| formula | symmetry | functional | softest optical mode frequency at q = 0 (negative if unstable) [1/cm] | electron-phonon mass enhancement parameter λ | conduction-electron mean free path at 300 K [nm] |
|---|---|---|---|---|---|
| TiAg2In | Fm-3m, #225 | DFT (PBEsol) | 112.1 | 0.315 | 5.204 |